| Crystal | Space group | Functional | Result | experiment |
|---|---|---|---|---|
| Mn3O20Pd7 | P2/m, no. 10 | r2SCAN+U | density ρ 6.11 g/cm³; signed distance to the hull of all other phases (positive above) 39 meV per atom | - |
| CoMnS2 | R-3m, no. 166 | r2SCAN | density ρ 4.63 g/cm³; signed distance to the hull of all other phases (positive above) 128 meV per atom; cohesive energy 4.15 eV atom⁻¹ | - |
| Ag2LiO2 | P2/m, no. 10 | r2SCAN | density ρ 5.08 g/cm³; signed distance to the hull of all other phases (positive above) 123 meV per atom; cohesive energy 3.23 eV atom⁻¹ | - |
| B2GeO6Tl2 | R-3, no. 148 | r2SCAN+rVV10 | density ρ 6.50 g/cm³; signed distance to the hull of all other phases (positive above) 18 meV per atom; cohesive energy 5.44 eV atom⁻¹ | - |
| cubic perovskite F3LiSr | - | r2SCAN+rVV10 | density ρ 4.60 g/cm³; signed distance to the hull of all other phases (positive above) 28 meV per atom; cohesive energy 5.07 eV atom⁻¹ | - |
| AlMnSi | P4/nmm, no. 129 | r2SCAN | density ρ 4.37 g/cm³; signed distance to the hull of all other phases (positive above) 10 meV per atom; cohesive energy 4.11 eV atom⁻¹; DOS at the Fermi level 0.30 per eV per atom | - |
| Be2Pd2Rh | I4/mmm, no. 139 | r2SCAN | density ρ 9.50 g/cm³; cohesive energy 4.78 eV atom⁻¹; DOS at the Fermi level 0.504 per eV per atom | - |
| Mn3Rb2S4 | Ibam, no. 72 | r2SCAN+rVV10 | density ρ 3.56 g/cm³; signed distance to the hull of all other phases (positive above) -80 meV per atom; cohesive energy 4.02 eV atom⁻¹ | density = 3.37 g/cm³ (orthorhombic, Cs2Mn3S4 type, single crystal, pycnometry) |
| CsNaSe | P4/nmm | r2SCAN+rVV10 | density ρ 3.97 g/cm³; signed distance to the hull of all other phases (positive above) -53 meV per atom; cohesive energy 2.88 eV atom⁻¹ | - |
| As2KMn2 | I4/mmm, no. 139 | r2SCAN | density ρ 4.37 g/cm³; signed distance to the hull of all other phases (positive above) -27 meV per atom; cohesive energy 3.23 eV atom⁻¹; DOS at the Fermi level 0.32 per eV per atom | - |
| HfMoO7Se | P3, no. 143 | r2SCAN | density ρ 4.25 g/cm³; signed distance to the hull of all other phases (positive above) 24 meV per atom; cohesive energy 5.63 eV atom⁻¹ | - |
| K4Se4Ti | I-4, no. 82 | PBE | density ρ 2.33 g/cm³; cohesive energy 3.31 eV atom⁻¹ | - |